Relaxed structures from a DFT study of a free-standing (-101) film of 8 cation layers cut from monoclinic (P21/c) HfO2; with 3 × (O replaced by NH) on each face per 35 Å² cell

They can include metastable forms, forms that only their symmetry keeps from distorting, and reference structures, such as a clean host or a free molecule. Many lattices were held, and may come from another functional. Learned potentials proposed many of the starting structures, and made any amorphous part.

A film (6 H, 16 Hf, 6 N and 26 O atoms), relaxed in r2SCAN+rVV10:
54
Lattice="5.1829 0 0 0 6.6928 0 0 0 31.6" pbc="T T F"
H 2.024 4.505 6.994
H 4.777 1.133 7.97
H 0.725 4.43 8.003
N 1.749 4.44 7.973
N 4.049 1.104 8.676
O 1.529 1.011 8.944
Hf 2.762 2.799 9.18
N 4.056 4.408 9.209
Hf 2.838 6.086 9.201
O 1.135 3.049 10.349
Hf 0.231 1.121 10.483
O 1.309 5.836 10.723
Hf 4.95 4.403 11.03
O 3.878 6.366 11.019
O 3.827 2.51 11.159
O 1.457 1.24 12.162
Hf 2.336 6.079 12.605
O 1.282 4.142 12.795
O 3.831 4.5 12.866
Hf 2.719 2.61 13.033
O 3.596 0.758 13.499
O 0.974 6.237 14.121
Hf 0.149 4.337 14.561
O 1.225 2.369 14.708
O 3.836 2.834 14.882
Hf 4.914 0.879 15.064
O 4.063 5.681 15.491
O 1.47 4.475 16.108
Hf 2.321 2.584 16.536
O 1.244 0.63 16.718
O 3.816 1.094 16.89
Hf 2.74 5.819 17.037
O 3.564 3.919 17.477
O 1.004 2.706 18.1
Hf 0.127 0.854 18.566
O 1.238 5.655 18.733
O 3.872 6.015 18.804
Hf 4.927 4.078 18.994
O 4.048 2.223 19.438
O 1.236 0.954 20.438
O 1.285 3.79 20.581
Hf 2.358 5.755 20.569
O 3.899 4.32 20.877
Hf 2.82 2.342 21.115
O 3.726 0.414 21.249
Hf 0.168 0.663 22.42
Hf 0.246 4.068 22.399
N 1.463 5.748 22.389
O 4.118 2.454 22.653
N 1.456 2.356 22.923
H 2.184 2.327 23.631
H 3.315 5.725 23.599
N 4.339 5.716 23.627
H 4.616 5.651 24.606

A film (6 H, 16 Hf, 6 N and 26 O atoms), relaxed in r2SCAN+rVV10:
54
Lattice="5.1829 0 0 0 6.6928 0 0 0 31.6" pbc="T T F"
H 2.028 4.504 6.99
H 4.779 1.132 7.967
H 0.728 4.429 7.999
N 1.752 4.439 7.969
N 4.051 1.103 8.674
O 1.532 1.011 8.94
Hf 2.765 2.798 9.177
N 4.058 4.408 9.207
Hf 2.84 6.086 9.198
O 1.137 3.049 10.344
Hf 0.234 1.121 10.479
O 1.311 5.836 10.719
Hf 4.953 4.402 11.028
O 3.88 6.365 11.017
O 3.831 2.51 11.157
O 1.463 1.241 12.156
Hf 2.339 6.078 12.601
O 1.287 4.142 12.789
O 3.834 4.5 12.865
Hf 2.722 2.609 13.031
O 3.595 0.756 13.502
O 0.97 6.238 14.11
Hf 0.153 4.337 14.556
O 1.227 2.369 14.701
O 3.84 2.834 14.882
Hf 4.917 0.878 15.064
O 4.075 5.679 15.5
O 1.486 4.479 16.091
Hf 2.326 2.585 16.526
O 1.252 0.632 16.708
O 3.819 1.096 16.895
Hf 2.744 5.82 17.041
O 3.56 3.915 17.488
O 0.993 2.71 18.076
Hf 0.135 0.855 18.561
O 1.24 5.655 18.71
O 3.876 6.016 18.815
Hf 4.938 4.082 18.987
O 4.077 2.229 19.476
O 1.269 0.94 20.395
O 1.314 3.823 20.548
Hf 2.344 5.763 20.566
O 3.917 4.315 20.89
Hf 2.81 2.355 21.128
O 3.733 0.431 21.256
Hf 0.137 0.678 22.429
Hf 0.207 4.063 22.379
N 1.435 5.75 22.389
O 1.371 2.344 22.675
N 4.031 2.489 22.93
H 3.274 2.423 23.603
H 3.313 5.736 23.642
N 4.336 5.733 23.64
H 4.636 5.642 24.61
